non-crystalline Al₂O₃ carrying 7.2 OH per nm² of surface, N atom (bonded to 2 C, and to Al of the surface) of intact adsorbed pyridine, adsorbate coverage of 0.90 per nm² | r2SCAN ΔSCF on r2SCAN+rVV10 geometries (remark: one small patch, and a learned potential made the glass; the surface is metastable, as it has a lower form) | N 1s core-level binding energy (CLBE, from the surface's pre-adsorption vacuum level, aligned to one measured peak) 405.54 eV
F at the coincidence interface of Cu(111) with β-Si3N4(0001), substituting for Cu 0.4 Å from the interface plane, one solute atom per 0.50 nm², matched at 9:1 surface cells, rotated by 0°, Si3N4 strained by -0.3% and -0.3% | DFT (r2SCAN) (remark: not checked against measurements; an idealized interface, with no sites tried inside the Si3N4; the solute relaxes over 1 Å off that site) | E_seg vs. substitutional solute in bulk Cu (E_seg < 0: segregation favored) -2.69 eV
amorphous In-Ga-Zn oxide (In:Ga:Zn = 4:1:1), Zn atom (bonded to 5 O at 1.97 to 2.28 Å), defect-free, quenched sample 4 | LAK on r2SCAN geometries (remark: such values missed their lab check; a learned potential made the glass) | zinc-67 quadrupolar coupling C_Q -18.3 MHz
amorphous In-Ga oxide (In:Ga = 2:1), O atom (bonded to 3 In and 1 Ga; 2.69 Å from the defect) at an O vacancy (charge 0; the missing O was bonded to 4 In; nearest metals In at 1.9 Å, In at 2.1 Å, In at 2.2 Å, In at 2.6 Å and In at 3.6 Å) | DFT (r2SCAN) (remark: not checked against measurements; a learned potential made the glass; it may ionize in a larger cell; with the core hole its sign may differ) | initial-state chemical shift of the O 1s binding energy from its mean in the defect-free film 0.02 eV | initial-state ΔBE(O 1s) vs. the same atom without the defect 0.21 eV
4H-SiC, point defect Rhᵢ, total magnetic moment 1 μB for q = +2 and 2 μB for q = +1 | hybrid DFT (HSE06) (remark: the spin is unsure; such values missed their lab check) | E(q = +2, Req of q = +1) − E(q = +2, Req of q = +2) 0.46 eV | Huang–Rhys factor in charge state +2, starting from the geometry of charge state +1 8.5 | ħΩ (charge +2, +2/+1 configuration coordinate) 47 meV | E(q = +1, Req of q = +2) − E(q = +1, Req of q = +1) 0.42 eV | Huang–Rhys factor in charge state +1, starting from the geometry of charge state +2 8.2 | ħΩ (charge +1, +2/+1 configuration coordinate) 44 meV
amorphous Ga2O3, O atom (bonded to 3 Ga; 3.56 Å from the defect) at interstitial H (charge +1; as a hydroxyl; nearest metals Ga at 2.3 Å, Ga at 2.3 Å, Ga at 2.8 Å, Ga at 2.8 Å and Ga at 3.2 Å) | DFT (r2SCAN) (remark: not checked against measurements; a learned potential made the glass; without the cell's charged background, about 0.2 eV higher per unit of positive charge; with the core hole its sign may differ) | initial-state chemical shift of the O 1s binding energy from its mean in the defect-free film 0.39 eV | initial-state ΔBE(O 1s) vs. the same atom without the defect 0.09 eV
Al(CH₂CHCH₂)(C₂H₅)₂(ads) → Al(CH₂CHCH₂)(C₂H₅)(ads) + C₂H₅(ads) on mixed-terminated (Al/Co) CoAl(110) | harmonic transition-state theory on optB88-vdW//rev-vdW-DF2 (remark: the same calculation in rev-vdW-DF2 missed its lab check on barriers; close to its periodic image, so may depend on the cell's size; the barrier may be far too high, as the path may not begin at the reactant's lowest pose; the path may not begin at the reactant's pose) | log10 of the reverse reaction rate per site in s⁻¹ at unit coverages and 300 °C 6.2 | base-10 logarithm of the reactive sticking coefficient at 300 °C 0.0
a-InGaZnO₄ at a low density of 5.53 g/cm³, Zn atom (bonded to 4 O; 2.80 Å from the defect) at an O vacancy (charge 0; the missing O was bonded to 1 In, 1 Ga and 1 Zn; nearest metals Zn at 1.4 Å, Ga at 1.7 Å, In at 1.9 Å, Zn at 2.8 Å and Zn at 3.4 Å) | HSE06 on r2SCAN geometries (remark: such values missed their lab check; a learned potential made the glass) | zinc-67 quadrupolar coupling C_Q -25.9 MHz
amorphous SiO₂ containing one OH for every six silicon atoms (simulated as Si₃₆O₇₅H₆), reaction Si-OH + HF → Si-F + H2O of one molecule with one Si-OH bond, reaction at the bond whose TS lies lowest of those examined | PBE0-D3(BJ) on r2SCAN+rVV10 geometries (remark: barely checked against measurements; the glass is a bond-switching model; probably about 0.2 eV too low, to judge by coupled cluster on molecules) | energy barrier relative to the most stable pre-reaction complex at the bond 0.97 eV
gas-phase dissociative ionization e⁻ + CuCp2 → CuCp⁺ + Cp + 2 e⁻ | r2SCAN-D4//ωB97X-D3(BJ) (remark: not checked against measurements) | thermodynamic threshold (T = 0 K) 9.79 eV
Nb₃Ni₂Si [Fd3̄m], structure optimized with r2SCAN | r2SCAN + Boltzmann transport with a constant mean free path (remark: this method missed its lab check; may not be converged) | normal Hall coefficient at 295 K (low field, negative for n-type conduction) -5.95 ×10⁻¹⁰ m³/C
reaction TiOBr₂(g) + e⁻ → TiBr₂⁺(g) + O⁻(g) + e⁻ | B2GP-PLYP-D3(BJ)//ωB97X-D3(BJ) (remark: not checked against measurements) | thermodynamic threshold (T = 0 K) 13.43 eV